Computed values

Task: estimate the r²SCAN molecular dynamics result for a recoiling N atom in AlN [P63mc] (wurtzite structure, bonded to 4 Al, 192-atom cell at 0 K, kicked along [0.45 -1 0.55 0.56], 32° from pointing at a bonded neighbour, on a line that passes 1.0 Å from the Al atom 1.6 Å ahead).
Answer: greatest kinetic energy of any other atom (after a recoil of 11.9 eV) 2.7 eV, greatest kinetic energy of any other atom (after a recoil of 17.2 eV) 3.7 eV, greatest kinetic energy of any other atom (after a recoil of 20.6 eV) 4.2 eV, greatest kinetic energy of any other atom (after a recoil of 22.6 eV) 4.5 eV and greatest kinetic energy of any other atom (after a recoil of 24.8 eV) 4.8 eV

Q: What does HSE06-D3(BJ)//r²SCAN+rVV10 give for the etch step (*Si)SiCl3 → *SiCl + SiCl2(g) (SiCl2 leaving; once the site has reacted with 2 HCl) on mono-H-terminated Si(100)-(2×1) (one H bonded to each dimer atom) (surface unit cell of 1.18 nm²) (remark: not checked against measurements)?
A: The reaction energy (to the adsorbed products, before desorption) is 1.55 eV.

Q: What does r2SCAN give for a Zn atom (bonded to 4 O; 3.90 Å from the defect) (the lower in coupling of 2 such) at an O vacancy holding one H (charge -1; as H on metal; the missing O was bonded to 1 In and 3 Zn; nearest metals Zn at 1.5 Å, Zn at 2.0 Å, Zn at 2.1 Å, In at 2.1 Å and In at 3.5 Å) in a-InZnO (In:Zn = 1:3) (remark: such values missed their lab check; a learned potential made the glass; it may ionize in a larger cell; metals trap two of the electrons, and in HSE06 such forms are almost never as stable as charge +1; the sign means little, as η is near 1)?
A: The quadrupole coupling C_Q of ⁶⁷Zn is -19.0 MHz and the field-gradient asymmetry η is 0.90.

Q: What does scalar-relativistic ωB97M-V give for a pair of neutral Sr and Re atoms in vacuum (lowest electronic state found, relative to the separated-atom limit) (remark: not checked against measurements; lacks spin-orbit coupling, which matters here)?
A: The interaction energy (1.1 Å apart) is 144.6 eV, the interaction energy (1.2 Å apart) is 92.44 eV, the interaction energy (1.3 Å apart) is 59.71 eV, the interaction energy (1.4 Å apart) is 38.29 eV, the interaction energy (1.5 Å apart) is 24.47 eV and the interaction energy (1.6 Å apart) is 15.63 eV.